{"formula": "Hf8Al2C3N3", "sg": "P-3m1", "case": "neutral N antisite on the C site (site 1 of 2), 48-atom simulation cell", "xc": "DFT (r2SCAN)", "density of electronic states g(E) within roughly 0.4 eV on either side of the Fermi level [states/eV per atom]": 0.256}
{"formula": "InBPAs", "sg": "Pmm2", "case": "neutral vacancy on the In sublattice, 32-atom simulation cell", "xc": "hybrid DFT (HSE06)", "density of electronic states g(E) within roughly 0.4 eV on either side of the Fermi level [states/eV per atom]": 0.128}
{"formula": "ordered W0.375Mo0.625", "sg": "Im-3m", "xc": "hybrid DFT (HSE06)", "density of electronic states g(E) within roughly 0.4 eV on either side of the Fermi level [states/eV per atom]": 0.392}
{"formula": "Ta2Ti3C5", "sg": "R-3m", "case": "neutral vacancy on the C sublattice (next to 3 Ta and 3 Ti), 40-atom simulation cell", "xc": "DFT (r2SCAN)", "density of electronic states g(E) within roughly 0.4 eV on either side of the Fermi level [states/eV per atom]": 0.252}
{"formula": "Ta6AlGe", "sg": "Pm-3", "xc": "DFT (r2SCAN)", "density of electronic states g(E) within roughly 0.4 eV on either side of the Fermi level [states/eV per atom]": 1.006}
{"formula": "V3MoB4", "sg": "Pm", "xc": "optB88-vdW", "density of electronic states g(E) within roughly 0.4 eV on either side of the Fermi level [states/eV per atom]": 0.388}
{"formula": "Mg2ZrRh", "sg": "C2/m", "xc": "HSEsol", "density of electronic states g(E) within roughly 0.4 eV on either side of the Fermi level [states/eV per atom]": 0.423}
{"formula": "AlBi2Se4", "sg": "Pbam", "xc": "DFT-PBEsol", "density of electronic states g(E) within roughly 0.4 eV on either side of the Fermi level [states/eV per atom]": 0.364}